Computed values

Formula	Symmetry	Theory	ΔH<sub>f</sub> [eV/atom]
InB5As6	Amm2	DFT-LDA	0.61